## 3C-SiC [F-43m, No. 216], under uniaxial strain of +4.5% in the [111] direction, other dimensions fixed
vdW-DF-cx results
calculated band gap: 1.19 eV
experiment: unstrained SiC (cubic, F-43m): band gap = 2.39 eV (300 K)

## GaBP2 [P3m1, No. 156], +3% (0001) biaxial strain
PBEsol results
volume: 16.4 Å³/atom